ωB97M-V//ωB97X-D3(BJ) predicts that the gas-phase ligand transfer Sb(N(CH$_3$)$_2$)3 + AlH$_3$ -> SbH(N(CH$_3$)$_2$)2 + AlH$_2$(N(CH$_3$)$_2$) has a transmission coefficient κ (Eckart tunneling, highest TS, 100 °C) of 1, a transmission coefficient κ (Eckart tunneling, highest TS, 200 °C) of 1, a transmission coefficient κ (Eckart tunneling, highest TS, 300 °C) of 1 and a transmission coefficient κ (Eckart tunneling, highest TS, 400 °C) of 1.
ωB97M-V//ωB97X-D3(BJ) predicts that the gas-phase reaction RhF$_6$ + HCOOH → Rh(HCOO)F$_5$ + HF has a transmission coefficient κ (Eckart tunneling, highest TS, 100 °C) of 1, a transmission coefficient κ (Eckart tunneling, highest TS, 200 °C) of 1, a transmission coefficient κ (Eckart tunneling, highest TS, 300 °C) of 1 and a transmission coefficient κ (Eckart tunneling, highest TS, 400 °C) of 1.
ωB97M-V//ωB97X-D3(BJ) predicts that the gas-phase reaction RhF$_5$I + HI → RhF$_4$I$_2$ + HF has a tunneling correction κ (Eckart) for the highest-energy TS, quartet path, 100 °C of 1, a tunneling correction κ (Eckart) for the highest-energy TS, quartet path, 200 °C of 1, a tunneling correction κ (Eckart) for the highest-energy TS, quartet path, 300 °C of 1 and a tunneling correction κ (Eckart) for the highest-energy TS, quartet path, 400 °C of 1.
ωB97M-V//ωB97X-D3(BJ) gives gas-phase protolytic ligand exchange between Ti(CH$_3$)Cl$_3$ and CH$_3$CH(CH$_3$)OH forming Ti(CH$_3$CH(CH$_3$)O)Cl$_3$ and CH$_4$ a transmission coefficient κ (Eckart tunneling, highest TS, 100 °C) of 3.6, a transmission coefficient κ (Eckart tunneling, highest TS, 200 °C) of 2.1, a transmission coefficient κ (Eckart tunneling, highest TS, 300 °C) of 1.7 and a transmission coefficient κ (Eckart tunneling, highest TS, 400 °C) of 1.4.
ωB97M-V//ωB97X-D3(BJ) (ωB97X-V for some structures) predicts that the homogeneous gas reaction in which WF$_6$ and In(CH$_3$)$_3$ swap ligands to yield W(CH$_3$)F$_5$ and In(CH$_3$)$_2$F has a transmission coefficient κ (Eckart tunneling, highest TS, 100 °C) of 1, a transmission coefficient κ (Eckart tunneling, highest TS, 200 °C) of 1, a transmission coefficient κ (Eckart tunneling, highest TS, 300 °C) of 1 and a transmission coefficient κ (Eckart tunneling, highest TS, 400 °C) of 1.
ωB97M-V//ωB97X-D3(BJ) gives the gas-phase abstraction pathway from BCl$_3$ + GeH$_3$ to BCl$_2$ + GeH$_3$Cl a transmission coefficient κ (Eckart tunneling, highest TS, 100 °C) of 1, a transmission coefficient κ (Eckart tunneling, highest TS, 200 °C) of 1, a transmission coefficient κ (Eckart tunneling, highest TS, 300 °C) of 1 and a transmission coefficient κ (Eckart tunneling, highest TS, 400 °C) of 1.
ωB97M-V//ωB97X-D3(BJ) gives the homogeneous gas reaction in which NbF$_5$ and BBr$_3$ swap ligands to yield NbBrF$_4$ and BBr$_2$F a transmission coefficient κ (Eckart tunneling, highest TS, 100 °C) of 1, a transmission coefficient κ (Eckart tunneling, highest TS, 200 °C) of 1, a transmission coefficient κ (Eckart tunneling, highest TS, 300 °C) of 1 and a transmission coefficient κ (Eckart tunneling, highest TS, 400 °C) of 1.
ωB97M-V//ωB97X-D3(BJ) predicts that the gas-phase ligand exchange HfCl4 + SiF4 → HfCl3F + SiClF3 has a transmission coefficient κ (Eckart tunneling, highest TS, 100 °C) of 1, a transmission coefficient κ (Eckart tunneling, highest TS, 200 °C) of 1, a transmission coefficient κ (Eckart tunneling, highest TS, 300 °C) of 1 and a transmission coefficient κ (Eckart tunneling, highest TS, 400 °C) of 1.
ωB97M-V//ωB97X-D3(BJ) gives the gas-phase protolysis Ru(MeCp)2 + HCOOH → Ru(HCOO)(MeCp) + MeCpH (MeCpH: 1-methylcyclopentadiene) a transmission coefficient κ (Eckart tunneling, highest TS, 100 °C) of 1, a transmission coefficient κ (Eckart tunneling, highest TS, 200 °C) of 1, a transmission coefficient κ (Eckart tunneling, highest TS, 300 °C) of 1 and a transmission coefficient κ (Eckart tunneling, highest TS, 400 °C) of 1.
ωB97M-V//ωB97X-D3(BJ) predicts that the gas-phase abstraction B(CH3)3 + NH2 → B(CH2)(CH3)2 + NH3 has a transmission coefficient κ (Eckart tunneling, highest TS, 100 °C) of 5.5, a transmission coefficient κ (Eckart tunneling, highest TS, 200 °C) of 2.8, a transmission coefficient κ (Eckart tunneling, highest TS, 300 °C) of 2 and a transmission coefficient κ (Eckart tunneling, highest TS, 400 °C) of 1.7.
ωB97M-V//ωB97X-D3(BJ) gives the gas-phase silylation MoBr4 + Si2Cl6 → Mo(SiCl3)Br3 + SiBrCl3 a transmission coefficient κ (Eckart tunneling, highest TS, 100 °C) of 1, a transmission coefficient κ (Eckart tunneling, highest TS, 200 °C) of 1, a transmission coefficient κ (Eckart tunneling, highest TS, 300 °C) of 1 and a transmission coefficient κ (Eckart tunneling, highest TS, 400 °C) of 1.